Calculated properties

transition-state theory on r2SCAN+rVV10 gives the etch step (*Si)SiF3 + HF(g) + HF(g) → *SiH + HF(g) + SiF4(g) (HF breaking the last Si-Si back bond, with a second HF as the proton's relay; once the site has reacted with 2 HF) on Si(110), with one H on each top Si atom (1.25 nm² cell) (remark: this method missed its lab check on barriers) a log₁₀ of the surface reaction rate constant k (s⁻¹) from the adsorbed state at 25 °C of -15.4, a log₁₀ of the surface reaction rate constant k (s⁻¹) from the adsorbed state at 250 °C of -3.1 and a log₁₀ of the surface reaction rate constant k (s⁻¹) from the adsorbed state at 600 °C of 3.5.
transition-state theory on HSE06-D3(BJ)//r2SCAN+rVV10 predicts that the reaction H* + H* → H2(g) (recombinative desorption) at the two atoms of one dimer (Si-H and Ge-H) on otherwise Cl-covered Si(001)-2×1 (2.36 nm² cell) (remark: r2SCAN+rVV10 missed its lab check on barriers; a higher saddle may lie on the way; other bonds change too; the surface rearranged as it relaxed) has a log₁₀ of the first-order rate constant for barrier crossing at 400 °C, in s⁻¹ of -2.8, a log₁₀ of the first-order rate constant for barrier crossing at 600 °C, in s⁻¹ of 0.9, a log₁₀ of the first-order rate constant for barrier crossing at 800 °C, in s⁻¹ of 3.3 and a log₁₀ of the first-order rate constant for barrier crossing at 1000 °C, in s⁻¹ of 4.9.
transition-state theory on HSE06-D3(BJ)//r2SCAN+rVV10 predicts that the reaction O-H* + SiH2(NEt2)2 → O-SiH(NEt2)2* + H2 (first ligand exchange) on a-SiO2 slab with a surface OH concentration of 4.1 per nm² (1.45 nm² cell) (remark: r2SCAN+rVV10 missed its lab check on barriers; one patch of a glass that a learned potential made) has a log10 k for the surface reaction of the adsorbed reactant (k in s⁻¹, 100 °C) of -6.1, a log10 k for the surface reaction of the adsorbed reactant (k in s⁻¹, 200 °C) of -2.2, a log10 k for the surface reaction of the adsorbed reactant (k in s⁻¹, 300 °C) of 0.3 and a log10 k for the surface reaction of the adsorbed reactant (k in s⁻¹, 400 °C) of 2.0.
transition-state theory on RPBE//r2SCAN+rVV10 predicts that the reaction NH2* + HCOOH → O2CH* + NH3 (surface group's replacement) on β-Si3N4(10-10) terminated with 4.5 NH2 and 4.5 NH groups per nm² (1.32 nm² cell) (remark: not checked against measurements; a barrierless path may exist) has a log10 k (s⁻¹) for barrier crossing from the adsorbed state, 300 °C of 1.3 and a log10 k (s⁻¹) for barrier crossing from the adsorbed state, 400 °C of 3.0.
transition-state theory on HSE06-D3(BJ)//r2SCAN+rVV10 predicts that the reaction SiH3* + H* → SiH2* + H2(g) (elimination from an adsorbed fragment; the group's H leaves with the other site's H, and its Si atom bonds to that site) at two neighbouring top atoms (Si-SiH3 and Si-H) on otherwise H-terminated 4H-SiC(0001) (0.98 nm² cell) (remark: not checked against measurements) has a base-10 logarithm of the rate constant in s⁻¹ for crossing the activation barrier at 1100 °C of 1.9, a base-10 logarithm of the rate constant in s⁻¹ for crossing the activation barrier at 1350 °C of 3.6 and a base-10 logarithm of the rate constant in s⁻¹ for crossing the activation barrier at 1600 °C of 4.8.
transition-state theory on r2SCAN+rVV10 predicts that the reaction O-H* + O-SiH2(NEt2)* → (O)2SiH2* + HNEt2 (later ligand exchange; following O-H* + SiH2(NEt2)2 → O-SiH2(NEt2)* + HNEt2; the grafted Si is bonded to one O of the surface) on hydroxylated α-Al2O3(0001) surface (15.3 bridging OH nm⁻²) (1.37 nm² cell) (remark: this method missed its lab check on barriers; a higher saddle may lie on the way) has a log₁₀ of the first-order rate constant for barrier crossing at 100 °C, in s⁻¹ of 2.6, a log₁₀ of the first-order rate constant for barrier crossing at 200 °C, in s⁻¹ of 4.6, a log₁₀ of the first-order rate constant for barrier crossing at 300 °C, in s⁻¹ of 5.9 and a log₁₀ of the first-order rate constant for barrier crossing at 400 °C, in s⁻¹ of 6.8.
transition-state theory on HSE06-D3(BJ)//r2SCAN+rVV10 predicts that the reaction PH3(g) → PH2* + H* (dissociative adsorption; PH2 goes to the Si atom and H to the P atom) at the two atoms of one dimer (bare Si and bare P) on adsorbate-free Si(001)-(2×1) (2.36 nm² cell) (remark: r2SCAN+rVV10 missed its lab check on barriers; a lower path may exist; its electronic state is in doubt; the adsorbed state is at another site) has a log10 k (s⁻¹) for barrier crossing from the adsorbed state, 400 °C of 4.2, a log10 k (s⁻¹) for barrier crossing from the adsorbed state, 600 °C of 6.1, a log10 k (s⁻¹) for barrier crossing from the adsorbed state, 800 °C of 7.4 and a log10 k (s⁻¹) for barrier crossing from the adsorbed state, 1000 °C of 8.2.
transition-state theory on HSE06-D3(BJ)//r2SCAN+rVV10 gives the reaction C-H* + HfCl4 → C-HfCl3* + HCl (ligand exchange on a hydrogen-ended surface) on diamond(111), with one H on each top C atom (0.88 nm² cell) (remark: not checked against measurements) a log10 k (s⁻¹) for barrier crossing from the adsorbed state, 300 °C of -18.3 and a log10 k (s⁻¹) for barrier crossing from the adsorbed state, 400 °C of -13.7.